{"formula": "GaN", "case": "vacancy–iron complex (Vac_Ga–Fe_Ga), spin magnetic moments of 6 and 5 μB in charge states -2 and -3, respectively, metastable in charge state -3", "xc": "r2SCAN + one-dimensional multiphonon theory with HSE06 coupling", "remark": "the spin is unsure; a lower electronic state was found; from an extrapolated curve; other routes probably dominate; such values missed their lab check badly, and real capture can be far faster", "direct multiphonon capture cross-section at 300 K (hole capture at charge -3) [cm²]": 7.3e-24}
{"formula": "4H-SiC", "case": "titanium–germanium complex (Ti_Si–Ge_Si), hk configuration on Si sites, total magnetic moment 0 μ_B for q = 0 and 1 μ_B for q = -1", "xc": "HISS + one-dimensional multiphonon theory with HSE06 coupling", "remark": "the pair isn't bound at some charges; such values missed their lab check badly, and real capture can be far faster", "direct multiphonon capture cross-section at 300 K (electron capture at charge 0) [cm²]": 5.6e-17}
{"formula": "AlN", "case": "nitrogen-site chlorine (Cl_N), spin magnetic moments of 1 and 0 μB in charge states +1 and 0, respectively, metastable in charge state 0", "xc": "r2SCAN + one-dimensional multiphonon theory with HSE06 coupling", "remark": "such values missed their lab check badly, and real capture can be far faster", "direct multiphonon capture cross-section at 300 K (electron capture at charge +1) [cm²]": 1.6e-14}
{"formula": "tetragonal SrTiO3", "sg": "I4/mcm", "case": "Cr on Ti's site, net spin 2 μB at charge 0 and 3 μB at charge -1", "xc": "DD-r2SCAN + one-dimensional multiphonon theory with HSE06 coupling", "remark": "the carrier changes its orbital on the way; depends on the cell's size; may include a distortion of the host itself; such values missed their lab check badly, and real capture can be far faster", "direct multiphonon capture cross-section at 300 K (electron capture at charge 0) [cm²]": 1.9e-18}
{"formula": "monoclinic HfO2", "sg": "P21/c, monoclinic", "case": "aluminum–aluminum complex (Al_Hf–Al_Hf), M_tot = 1 μ_B at q = +1, M_tot = 0 μ_B at q = 0", "xc": "HSE06 + one-dimensional multiphonon theory", "remark": "the same atoms are lower as another defect; the host also self-traps holes; from an extrapolated curve; near or past the s-wave limit, so it only shows fast capture; such values missed their lab check badly, and real capture can be far faster", "direct multiphonon capture cross-section at 300 K (hole capture at charge 0) [cm²]": 5.1e-15, "direct multiphonon capture cross-section at 150 K (hole capture at charge 0) [cm²]": 5.9e-15, "direct multiphonon capture coefficient at 300 K (hole capture at charge 0) [cm³/s]": 3.3e-08, "activation energy of the capture cross-section near 300 K (hole capture at charge 0) [eV]": -0.01}
{"formula": "monoclinic ZrO2", "case": "zirconium-site palladium (Pd_Zr), M_tot = 0 μ_B at q = -2, M_tot = 1 μ_B at q = -3", "xc": "DD-r2SCAN + one-dimensional multiphonon theory with HSE06 coupling", "remark": "from an extrapolated curve; other routes probably dominate; such values missed their lab check badly, and real capture can be far faster", "direct multiphonon capture cross-section at 300 K (electron capture at charge -2) [cm²]": 4.4e-21}
{"formula": "diamond cubic Si", "sg": "Fd-3m", "case": "Al on Si's site next to Sn on Si's site, net spin 1 μB at charge 0 and 0 μB at charge -1", "xc": "HSE06 + one-dimensional multiphonon theory", "remark": "the pair isn't bound at some charges; from an extrapolated curve; near or past the s-wave limit, so it only shows fast capture; such values missed their lab check badly, and real capture can be far faster", "direct multiphonon capture cross-section at 300 K (hole capture at charge -1) [cm²]": 4e-13, "direct multiphonon capture cross-section at 150 K (hole capture at charge -1) [cm²]": 6.5e-13, "direct multiphonon capture cross-section at 450 K (hole capture at charge -1) [cm²]": 2.9e-13, "direct multiphonon capture coefficient at 300 K (hole capture at charge -1) [cm³/s]": 6.2e-06, "activation energy of the capture cross-section near 300 K (hole capture at charge -1) [eV]": -0.02}
{"formula": "rutile SnO2", "case": "tin-site copper (Cu_Sn), M_tot = 3 μ_B at q = 0, M_tot = 2 μ_B at q = -1", "xc": "HSE06 + one-dimensional multiphonon theory", "remark": "the spin is unsure; from an extrapolated curve; near or past the s-wave limit, so it only shows fast capture; such values missed their lab check badly, and real capture can be far faster", "direct multiphonon capture cross-section at 300 K (hole capture at charge -1) [cm²]": 1.4e-12, "direct multiphonon capture cross-section at 150 K (hole capture at charge -1) [cm²]": 3.1e-12, "direct multiphonon capture cross-section at 450 K (hole capture at charge -1) [cm²]": 8.1e-13, "direct multiphonon capture coefficient at 300 K (hole capture at charge -1) [cm³/s]": 1.4e-05, "activation energy of the capture cross-section near 300 K (hole capture at charge -1) [eV]": -0.03}